| Crystal | Space group | System | Functional | CBM depth below vacuum [eV] |
|---|---|---|---|---|
| SnSiO4 | P21/c | (010) surface, 4.6 Å film | HSE06 hybrid DFT | 5.45 |
| MgCd2SeTe2 | Cm | (010) surface, 11.2 Å film | GGA-PBE | 3.90 |
| ordered AlP₀.₈As₀.₂(112̄0) | R3m, No. 160 | 7.8-Å-thick slab | DFT-LDA | 4.60 |
| sodium bismuth fluoride(112̄0) | R3̄m, No. 166 | 6.0-Å-thick slab | r2SCAN meta-GGA | 2.26 |